First-principles data

- Ti2AlC (P63/mmc), H migration by the interstitial mechanism, at the highest saddle for diffusion in three dimensions, H next to 1 C: r2SCAN Bader charge of H -0.25 e, Bader volume of H 2.7 Å³
- clean α-Al2O3(0001) surface, etch step CH3Cl(g) → CH3 (on 1 O) + Cl (on 1 Al) (CH3Cl breaking its C-Cl bond), 1.37 nm² slab cell: r2SCAN+rVV10 (remark: not checked against measurements) activation barrier (from the adsorbed state) 1.12 eV, transition-state energy (relative to the separated reactants) 0.16 eV, reverse barrier 2.04 eV
- F-doped amorphous Ga-Zn-O (one F_O, Ga:Zn = 1:1), in place of an O atom that had two Ga neighbors at 1.83 and 1.88 Å and one Zn neighbor at 1.99 Å: r2SCAN (remark: a learned potential made the glass; not checked against measurements; one site in one model) reaction energy of filling the O vacancy (negative if favourable) (from ½F2, charge 0 when empty and +1 when filled, Fermi level at the conduction band minimum) -4.33 eV, reaction energy of filling the O vacancy (negative if favourable) (from ½F2, charge +2 when empty and +1 when filled, Fermi level at the conduction band minimum) -5.18 eV
- a-InGaZnO4 obtained at a quenching rate of 270 K ps⁻¹, O atom (neighbours Ga at 1.87 Å (which has 3 O), In at 2.09 Å (5 O), In at 2.13 Å (6 O); 2.33 Å from the defect) at an O vacancy (charge +1; the missing O was bonded to 2 In and 1 Ga; nearest metals Ga at 1.3 Å, In at 2.3 Å, In at 3.0 Å, Zn at 3.1 Å and Zn at 3.6 Å): HSE06 on r2SCAN geometries (remark: a learned potential made the glass; it may ionize in a larger cell; this form is never the stable one in HSE06) net s spin on the atom (in its PAW sphere) 0.007 electrons, net p spin on the atom (in its PAW sphere) 0.034 electrons
- low quartz (SiO2), H–As defect pair (H_i–As_Si), charge +1, spin 1/2, about C1 symmetry, nucleus: O with 1 Si at 1.66 Å and 1 As at 1.73 Å, 1.73 Å from the atom with the most spin: HSE06 (remark: this charge is never the stable one) principal ¹⁷O hyperfine value (smallest in size) -19.4 MHz, principal ¹⁷O hyperfine value (middle in size) -19.9 MHz, principal ¹⁷O hyperfine value (largest in size) -134 MHz, core-polarization part of the isotropic ¹⁷O hyperfine coupling 30.8 MHz
- a free-standing (101) film of 6 cation layers cut from tetragonal (P42/nmc) HfO2, indexed on a 3.6 × 3.6 × 5.2 Å cell, bare, doped with 1 La for Hf and 1 F for O per 45 Å² cell, dopants in the outermost cation layer: one-shot HSE06 on r2SCAN+rVV10 orbitals and geometries (remark: not checked against measurements; the doped film is only metastable; the k-mesh can miss a band edge) ionisation energy (face near the dopants) 7.41 eV, ionisation energy (far face) 7.90 eV, electron affinity (face near the dopants) 1.48 eV, electron affinity (far face) 1.98 eV, computed band gap (counting any surface states) 5.92 eV
- SiC (P63mc), substitutional P on the Si site at the Si-core 30° Shockley partial in the basal plane, 4H polytype, Burgers vector 1/3⟨1-100⟩, line along ⟨11-20⟩, glide plane (0001), core structure: glide set, with its core atoms paired along the line, one defect per 12.3 Å of line: HSE06 on r2SCAN geometries (remark: the same calculation in r2SCAN missed its lab check in Si) binding energy to the dislocation (positive if they attract, charge +1) 0.73 eV
- wurtzite GaN (P63mc), vacancy of N next to interstitial H, charge +1, spin 1/2, about Cs symmetry, nucleus: N with 4 Ga at 1.92 to 1.95 Å, 1.92 Å from the atom with the most spin, mean of 4 alike: DD-PBE0 on HSE06 geometries (remark: this charge is never the stable one) isotropic ¹⁴N hyperfine coupling a 19.3 MHz, axial ¹⁴N hyperfine coupling b (A∥ = a + 2b) 2.65 MHz, quadrupole coupling eQVzz/h of ¹⁴N 0.34 MHz, net spin on the atom (in its Voronoi cell) 0.056 electrons